DFT results

We ran SevenNet-l3i5 (machine-learned potential) on MgCdZn2O4 [P3m1] and found that its bulk elastic modulus is 114 GPa.
We ran PBEsol on Li2ZrSeO6 [R3] (remark: doubtful) and found that its directionally averaged hole effective mass (harmonic mean) is 2.633 mₑ.